Computed values

At the rev-vdW-DF2 level, an ordered monolayer of the alcohol C12H26O (R-OH → RO* + H*, R = dodecyl, H* on a surface anion) on bare m-ZrO2(001) surface (packing density 3.73 molecules/nm², 1 per supercell) shows a number of gauche bonds in the tails of 0 per cell, a mean number of bonds to the surface of 2 per molecule and a mean bond length from the molecule's O to the surface's Zr of 2.18 Å. According to rev-vdW-DF2, an ordered monolayer of the alkyne C10H18 (R-C≡CH → RCC* + ½ H2, R = octyl) on bare Ir(111) (3.93 molecules per nm², 1 per cell) has a number of gauche bonds in the tails of 0 per cell, a mean number of bonds to the surface of 5 per molecule and a mean bond length from the molecule's C to the surface's Ir of 2.16 Å.